Simulation summary

methylated amorphous SiO2 (a model of SiOCH), with 2.8 Si-CH3 and 1.4 OH per nm², TaCl5 adsorbed, 1.45 nm² cell
functional: transition-state theory on optB88-vdW//r²SCAN+rVV10
remark: not checked against measurements; one patch of a glass that a learned potential made; the slab may have a lower form
Arrhenius activation energy for molecular desorption (250 °C): 0.90 eV
log10 of the rate coefficient for molecular desorption in s⁻¹ at 150 °C: 6.8
log10 of the rate coefficient for molecular desorption in s⁻¹ at 250 °C: 8.9
log10 of the rate coefficient for molecular desorption in s⁻¹ at 350 °C: 10.3
log10 of the rate coefficient for molecular desorption in s⁻¹ at 450 °C: 11.2

bare W(110), (cyclopentadienyl)tris(dimethylamido)hafnium adsorbed on a full inhibitor layer of CF3COOH (bound by CF3COOH → C2OF3* + O* + ½ H2; 3.4 per nm²), 1.48 nm² cell
functional: transition-state theory on r²SCAN+rVV10
remark: not checked against measurements; the adsorbed precursor is ionized, so this holds only at about one per cell; with estimated vibrations
Arrhenius activation energy for molecular desorption (250 °C): 1.20 eV
log10(ν_des / s⁻¹) for desorption of the intact molecule at 250 °C: 19.1
log10 of the rate coefficient for molecular desorption in s⁻¹ at 150 °C: 4.8
log10 of the rate coefficient for molecular desorption in s⁻¹ at 250 °C: 7.6
log10 of the rate coefficient for molecular desorption in s⁻¹ at 350 °C: 9.4

amorphous Si₃N₄ with surface densities of 4.3 NH₂ and 4.3 NH per nm², tetrakis(tert-butoxo)hafnium adsorbed on a full inhibitor layer of butanal (bound by butanal → C4H8O*; 0.9 per nm²), A = 1.16 nm² per cell
functional: transition-state theory on HSE06-D3(BJ)//r²SCAN+rVV10
remark: not checked against measurements; crowded by its periodic images; one patch of a glass that a learned potential made; the slab has a lower form; with estimated vibrations
Arrhenius activation energy for molecular desorption (250 °C): 1.41 eV
log10 of the rate coefficient for molecular desorption in s⁻¹ at 150 °C: 4.0
log10 of the rate coefficient for molecular desorption in s⁻¹ at 250 °C: 7.2
log10 of the rate coefficient for molecular desorption in s⁻¹ at 350 °C: 9.4

amorphous HfO₂ surface bearing 6.7 OH groups per nm², dichlorobis(cyclopentadienyl)hafnium adsorbed on a full inhibitor layer of bis(dimethylamino)dimethylsilane (bound by SiMe2(NMe2)2 + H* → SiC4H12N* + C2H7N; 1.7 per nm²), less one molecule per cell,, A = 1.19 nm² per cell
functional: transition-state theory on r²SCAN+rVV10
remark: not checked against measurements; one patch of a glass that a learned potential made; with estimated vibrations
Arrhenius activation energy for molecular desorption (250 °C): 1.20 eV
log10(ν_des / s⁻¹) for desorption of the intact molecule at 250 °C: 17.6
log10 of the rate coefficient for molecular desorption in s⁻¹ at 150 °C: 3.3
log10 of the rate coefficient for molecular desorption in s⁻¹ at 250 °C: 6.1
log10 of the rate coefficient for molecular desorption in s⁻¹ at 350 °C: 7.9

bare TiN(100), bis(cyclopentadienyl)ruthenium adsorbed on a full inhibitor layer of bis(dimethylamino)dimethylsilane (bound by SiMe2(NMe2)2 → SiC4H12N* + C2H6N*; 1.1 per nm²), 1.78 nm² cell
functional: transition-state theory on r²SCAN+rVV10
remark: not checked against measurements; its electronic state is in doubt; with estimated vibrations
Arrhenius activation energy for molecular desorption (250 °C): 0.53 eV
log10(ν_des / s⁻¹) for desorption of the intact molecule at 250 °C: 16.3
log10 of the rate coefficient for molecular desorption in s⁻¹ at 150 °C: 10.0
log10 of the rate coefficient for molecular desorption in s⁻¹ at 250 °C: 11.2
log10 of the rate coefficient for molecular desorption in s⁻¹ at 350 °C: 12.0

amorphous Al₂O₃ surface bearing 7.2 OH groups per nm², isopropoxodimethylaluminium adsorbed on a full inhibitor layer of bis(dimethylamino)dimethylsilane (bound by SiMe2(NMe2)2 + H* → SiC4H12N* + C2H7N; 1.8 per nm²), A = 1.11 nm² per cell
functional: transition-state theory on HSE06-D3(BJ)//r²SCAN+rVV10
remark: not checked against measurements; one patch of a glass that a learned potential made; the slab has a lower form; with estimated vibrations
Arrhenius activation energy for molecular desorption (250 °C): 1.91 eV
log10 of the rate coefficient for molecular desorption in s⁻¹ at 150 °C: -1.3
log10 of the rate coefficient for molecular desorption in s⁻¹ at 250 °C: 3.1
log10 of the rate coefficient for molecular desorption in s⁻¹ at 350 °C: 6.0

Ru(0001) (clean surface), TaCl5 adsorbed on a full inhibitor layer of aniline (bound by aniline → C6H6N* + ½ H2; 1.9 per nm²), less one molecule per cell,, A = 1.57 nm² per cell
functional: transition-state theory on rev-vdW-DF2//r²SCAN+rVV10
remark: not checked against measurements; with estimated vibrations
Arrhenius activation energy for molecular desorption (400 °C): 3.48 eV
log10 of the rate coefficient for molecular desorption in s⁻¹ at 250 °C: -15.6
log10 of the rate coefficient for molecular desorption in s⁻¹ at 400 °C: -8.1
log10 of the rate coefficient for molecular desorption in s⁻¹ at 550 °C: -3.3

bare Mo(110), MoO2Cl2 adsorbed on a full inhibitor layer of isopropanol (bound by iPrOH → C3H7O* + ½ H2; 3.9 per nm²), 1.54 nm² cell
functional: transition-state theory on optB88-vdW//r²SCAN+rVV10
remark: not checked against measurements; with estimated vibrations
Arrhenius activation energy for molecular desorption (400 °C): 0.95 eV
log10 of the rate coefficient for molecular desorption in s⁻¹ at 250 °C: 9.0
log10 of the rate coefficient for molecular desorption in s⁻¹ at 400 °C: 11.1
log10 of the rate coefficient for molecular desorption in s⁻¹ at 550 °C: 12.4